First-principles data

| crystal | symmetry | case | theory | computed E_g [eV] |
|---|---|---|---|---|
| rhombohedral CS₁₄ | R3̄m | at 2 GPa | RS-DDH | 3.9 |
| hexagonal Pt₂Si₃ | P6₃/mmc | at 4 GPa | AM05 | 0.0 |
| tetragonal NiCa₂O₄ | I4/mmm | AFM stacking of FM (110) layers | HSE06 hybrid DFT | 0.0 |
| monoclinic ZrCaP₂O₈ | C2/m | - | rSCAN | 4.4 |
| davemaoite (CaSiO₃) | Pm3̄m | at 3 GPa | DFT (PBEsol) | 4.1 |
| Li2IrBr2Cl4 | P-1 | +2% biaxial strain in the (001) plane | r2SCAN+D3(BJ) | 0.0 |
| GdPdSn2 | P4/nmm | - | DFT (PBEsol) | 0.0 |
| Ti2ZrRuN4 | P-6m2 | at 9 GPa | OFR2 | 0.0 |